Computed values

Task: estimate the PBE result for a (0001)-oriented surface of hexagonal niobium disilicide (film thickness 11.0 Å).
Answer: work function 4.07 eV
When NbSi2 (P6222) is measured, the work function is 4.18 eV (298 K).

Q: What does PBE give for a (001)-oriented surface of α-Sr$_{2}$CrO$_{4}$ [I4/mmm, No. 139] (film thickness 19.1 Å)?
A: The work function is 2.66 eV.